Simulation summary

## NaMnAsO$_4$ in Pnma
Boltzmann equation in r²SCAN+U results
share of the lattice thermal conductivity that is tunnelling between modes in r2SCAN+U at 300 K: 15.06 %
mean width of the phonons, as a share of their frequency, in r2SCAN+U at 300 K: 3.5 %

## crednerite CuMnO$_2$
Boltzmann equation in r²SCAN+U results
share of the lattice thermal conductivity that is tunnelling between modes in r2SCAN+U at 300 K: 0.56 %
mean width of the phonons, as a share of their frequency, in r2SCAN+U at 300 K: 1.9 %

## calcium niobium vanadium oxide CaNb$_4$VO$_{12}$ in P1
Boltzmann equation in r²SCAN+U results
share of the lattice thermal conductivity that is tunnelling between modes in r2SCAN+U at 300 K: 17.3 %
mean width of the phonons, as a share of their frequency, in r2SCAN+U at 300 K: 2.9 %

## niobium vanadium oxide NbV$_2$O$_6$ in P1
Boltzmann equation in r²SCAN+U results
share of the lattice thermal conductivity that is tunnelling between modes in r2SCAN+U at 300 K: 3.57 %
mean width of the phonons, as a share of their frequency, in r2SCAN+U at 300 K: 1.7 %

## NbV3O8 in Cm
Boltzmann equation in r²SCAN+U results
share of the lattice thermal conductivity that is tunnelling between modes in r2SCAN+U at 300 K: 6.27 %
mean width of the phonons, as a share of their frequency, in r2SCAN+U at 300 K: 2.1 %

## NiWO4 in P2/c
Boltzmann equation in r²SCAN+U results
share of the lattice thermal conductivity that is tunnelling between modes in r2SCAN+U at 300 K: 3.2 %
mean width of the phonons, as a share of their frequency, in r2SCAN+U at 300 K: 1.6 %

## MnTiO$_3$-I
Boltzmann equation in r²SCAN+U results
share of the lattice thermal conductivity that is tunnelling between modes in r2SCAN+U at 300 K: 6.02 %
mean width of the phonons, as a share of their frequency, in r2SCAN+U at 300 K: 2.5 %